Computed values

When an O vacancy neighboring a Ti substitutional on Hf (V_O–Ti_Hf) in zircon-type hafnium orthosilicate (charge -2, spin 1, about Cs symmetry, nucleus: O with 1 Si at 1.69 Å and 2 Hf at 2.14 to 2.22 Å, 3.97 Å from the atom with the most spin) is calculated with HSE06, the Np↑ − Np↓ in the atom's PAW sphere is -0.002 electrons.
When the reaction Al(CH3)2Cl* → Al(CH3)Cl* + CH3* on Al-terminated RuAl(100) precovered with 3.1 (Cp) per nm² (slab cell with a surface area of 1.61 nm²) is calculated with harmonic transition-state theory on rev-vdW-DF2 (remark: this method missed its lab check on clean surfaces' barriers; the saddle has no imaginary mode on a rigid slab; may be too fast, as any rise to the separated fragments isn't counted), the log10 of the rate constant of the forward reaction in s⁻¹ at 200 °C is -1.7, the log10 of the rate constant of the forward reaction in s⁻¹ at 300 °C is 0.6 and the log10 of the rate constant of the forward reaction in s⁻¹ at 400 °C is 2.2.
When an O atom (bonded to 3 In; 3.15 Å from the defect) at an O vacancy (charge +2; the missing O was bonded to 3 In; nearest metals In at 2.3 Å, In at 2.5 Å, In at 3.2 Å, In at 3.6 Å and In at 3.7 Å) in amorphous In-Zn oxide (In:Zn = 5:1) is calculated with LAK on r2SCAN geometries (remark: such values missed their lab check; a learned potential made the glass; includes a lasting rearrangement of the glass), the C_Q(¹⁷O) is 4.72 MHz.
When Ta(NMe2)5 adsorbed on hydroxylated β-Ga2O3(010), with 5.8 terminal OH and 5.8 bridging OH per nm² (0.73 intact molecules per nm²) is calculated with rev-vdW-DF2//r2SCAN+rVV10 (remark: not checked against measurements), the adsorbate binding energy Eb (more negative = stronger binding) is -0.88 eV.